{"compound": "SiO2(101) surface (α-cristobalite) bearing 4.9 OH/nm² as single silanols", "system": "reaction O-VOCl2* + NH3 → O-VOCl(NH2)* + HCl (co-reactant's ligand exchange; following O-H* + VOCl3 → O-VOCl2* + HCl; the grafted V is bonded to one O of the surface), lateral cell area of 1.63 nm²", "method": "transition-state theory on rev-vdW-DF2//r2SCAN+rVV10", "remark": "r2SCAN+rVV10 missed its lab check on barriers; the products lie above the transition state", "log rate (base 10, s⁻¹ per free site) with the gas at 1 Torr as the initial state, at 100 °C": -0.2, "log rate (base 10, s⁻¹ per free site) with the gas at 1 Torr as the initial state, at 200 °C": 0.1, "log rate (base 10, s⁻¹ per free site) with the gas at 1 Torr as the initial state, at 300 °C": 0.4, "log rate (base 10, s⁻¹ per free site) with the gas at 1 Torr as the initial state, at 400 °C": 0.5, "log10[k(100 °C)/s⁻¹], starting from the adsorbed state": 1.6, "log10[k(200 °C)/s⁻¹], starting from the adsorbed state": 4.0}
{"compound": "Si(100)-(2×1):H with one H per dimer atom", "system": "etch step H2O2(g) → H2O (near the surface, with no covalent bond to it) + O (on the site's neighbour Si and a further Si), with the surface's Si-Si parted (the first reaction of H2O2 near the Si-Si back bond of (*Si)2(*SiH)SiH; biaxially strained by -2%), 1.14 nm² slab model", "method": "transition-state theory on rev-vdW-DF2//r2SCAN+rVV10", "remark": "r2SCAN+rVV10 missed its lab check on barriers; another bond may react more easily", "log10 of the rate of passage through the TS in s⁻¹ per free site from the gas-phase reactant at 1 Torr and 25 °C": -3.2, "log10 of the rate of passage through the TS in s⁻¹ per free site from the gas-phase reactant at 1 Torr and 250 °C": -0.6, "log10 of the rate of passage through the TS in s⁻¹ per free site from the gas-phase reactant at 1 Torr and 600 °C": 0.9, "log base 10 of the per-second reaction rate constant of the adsorbed species at 25 °C": 3.4, "log base 10 of the per-second reaction rate constant of the adsorbed species at 250 °C": 7.2}